| Formula | Space group | Case | Method | Remark | Result |
|---|---|---|---|---|---|
| ZnGa4As4S | R3m | V on Zn's site | r2SCAN with HSE06 band edges | - | donor level (+/0) above E_v 0.38 eV; donor ionization energy (+/0) 1.04 eV |
| thortveitite-type Zn2P2O7 | - | substitutional aluminum impurity at the zinc site (AlZn) | r2SCAN with HSE06 band edges | further charges may be stable | donor level (+/0) above E_v 5.39 eV; donor ionization energy (+/0) 0.55 eV |
| NdPS | Pnma | vacant sulfur site (VS), 4c site (0.48, 0.25, 0.69) | DD-RSH-CAM | 4f levels left out | double donor level (2+/+) above E_v 0.72 eV; double donor level (2+/+) below E_c 0.06 eV; donor level (+/0) above E_v 0.76 eV; donor ionization energy (+/0) 0.02 eV |
| SbAs3Te6 | P21/m | vacant tellurium site (VTe), site multiplicity 2, Wyckoff letter e, coordinates 0.57 0.25 0.9 | HSE06 | further charges may be stable | transition level (2+/0) above E_v 0.60 eV; transition level (2+/0) below E_c 0.07 eV |
| rhombohedral BaTiO3 | - | oxygen interstitial (O_i) | HSE06 | - | donor level (+/0) above E_v 0.91 eV; donor ionization energy (+/0) 3.29 eV; transition level (0/2−) above E_v 2.93 eV; transition level (0/2−) below E_c 1.28 eV |
| DyKS₂ | No. 166 | substitutional cobalt on the dysprosium site | r2SCAN+rVV10 with HSE06 band edges | further charges may be stable; 4f levels left out | transition level (3+/+) above E_v 0.03 eV; transition level (3+/+) below E_c 3.19 eV; donor level (+/0) above E_v 0.68 eV; donor ionization energy (+/0) 2.54 eV; acceptor ionization energy (0/−) 1.09 eV; acceptor level (0/−) below E_c 2.13 eV |
| AlICl6 | P21 | O on Cl's site, site 2a at 0.19 0.81 0.95 | DD-RSH-CAM | - | donor level (+/0) above E_v 1.72 eV; donor ionization energy (+/0) 3.30 eV; acceptor ionization energy (0/−) 2.63 eV; acceptor level (0/−) below E_c 2.38 eV |
| luzonite-type In0.25Ga0.75P | P-43m | gallium interstitial (Ga_i) | r2SCAN with HSE06 band edges | further charges may be stable | triple donor level (3+/2+) above E_v 0.41 eV; triple donor level (3+/2+) below E_c 1.64 eV; double donor level (2+/+) above E_v 0.44 eV; double donor level (2+/+) below E_c 1.60 eV; donor level (+/0) above E_v 2.03 eV; donor ionization energy (+/0) 0.02 eV |
| Pb2ZrTiO6 | R3m | substitutional hydrogen impurity at the oxygen site (HO), site multiplicity 9, Wyckoff letter b, coordinates 0.17, 0.83, 0.29 | HSE06 | - | donor level (+/0) above E_v 3.06 eV; donor ionization energy (+/0) 0.85 eV |
| Ca4Nb2O9 | P21/c | Ca on Nb's site, site 4e at 0.33 0.51 0.16 | r2SCAN with HSE06 band edges | - | triple donor level (3+/2+) above E_v 1.36 eV; triple donor level (3+/2+) below E_c 3.59 eV; transition level (−/3−) above E_v 2.15 eV; transition level (−/3−) below E_c 2.80 eV |
| hexagonal GaN | - | substitutional carbon impurity at the nitrogen site adjacent to interstitial lithium (C_N–Li_i) | HSE06 | - | donor level (+/0) above E_v 0.29 eV; donor ionization energy (+/0) 2.90 eV |
| SrSi7P10 | P1 | substitutional lanthanum impurity at the strontium site (LaSr) | r2SCAN with HSE06 band edges | - | donor level (+/0) above E_v 1.33 eV; donor ionization energy (+/0) 0.03 eV |
| brannerite-type CdV2O6 | C2/m | oxygen interstitial (O_i) | HSE06 | - | donor level (+/0) above E_v 1.36 eV; donor ionization energy (+/0) 2.33 eV; transition level (0/2−) above E_v 2.97 eV; transition level (0/2−) below E_c 0.71 eV |
| Sc4In2O9 | P-3c1 | scandium interstitial (Sc_i) | DD-RSH-CAM | further charges may be stable | triple donor level (3+/2+) above E_v 4.89 eV; triple donor level (3+/2+) below E_c 1.61 eV; double donor level (2+/+) above E_v 6.03 eV; double donor level (2+/+) below E_c 0.48 eV |
| rhombohedral LaGaO3 | R-3c | Mg on La's site | HSE06 | - | transition level (+/−) above E_v 0.96 eV; transition level (+/−) below E_c 4.52 eV |
| zincblende BeSe | - | interstitial hydrogen (H_i) | HSE06 | - | transition level (+/−) above E_v 1.71 eV; transition level (+/−) below E_c 1.79 eV |
| trigonal HfMo2O8 | P-31c | molybdenum antisite on the hafnium site (MoHf), site multiplicity 2, Wyckoff letter b, coordinates 0, 0, 0 | r2SCAN+rVV10 with HSE06 band edges | - | double donor level (2+/+) above E_v 2.30 eV; double donor level (2+/+) below E_c 2.36 eV; donor level (+/0) above E_v 2.84 eV; donor ionization energy (+/0) 1.82 eV; acceptor ionization energy (0/−) 3.57 eV; acceptor level (0/−) below E_c 1.10 eV |
| zinc-blende ZnS | F-43m | interstitial H | HSE06 | - | transition level (+/−) above E_v 2.25 eV; transition level (+/−) below E_c 1.12 eV |
| La3BO3N2 | Pnma | interstitial hydrogen (H_i) | HSE06 | - | transition level (+/−) above E_v 2.03 eV; transition level (+/−) below E_c 0.12 eV |
| MgHg2CdTe4 | I-42m | In on Cd's site | r2SCAN+rVV10 with HSE06 band edges | - | donor level (+/0) above E_v 1.11 eV; donor ionization energy (+/0) 0.01 eV |
| Ag2Ga2Se3S | C2 | gallium antisite on the silver site (GaAg) | HSE06 | further charges may be stable | transition level (2+/0) above E_v 1.18 eV; transition level (2+/0) below E_c 0.46 eV |
| MgZn7Se8 | F-43m | Zr on Mg's site | r2SCAN with HSE06 band edges | further charges may be stable | double donor level (2+/+) above E_v 1.49 eV; double donor level (2+/+) below E_c 1.00 eV; donor level (+/0) above E_v 2.31 eV; donor ionization energy (+/0) 0.18 eV |
| Cd2Sn2SbP3 | C2 | substitutional niobium impurity at the tin site (NbSn) | r2SCAN+rVV10 with HSE06 band edges | - | donor level (+/0) above E_v 0.42 eV; donor ionization energy (+/0) 0.39 eV |
| ZnAl2O4 spinel | Fd-3m | substitutional manganese impurity at the zinc site (MnZn) | r2SCAN with HSE06 band edges | Its formation energy is below zero at every Fermi level, so either the crystal takes up this defect in bulk, or a competing phase that would limit it isn't listed | triple donor level (3+/2+) above E_v 0.50 eV; triple donor level (3+/2+) below E_c 5.48 eV; double donor level (2+/+) above E_v 0.98 eV; double donor level (2+/+) below E_c 5.00 eV; donor level (+/0) above E_v 1.98 eV; donor ionization energy (+/0) 4.01 eV |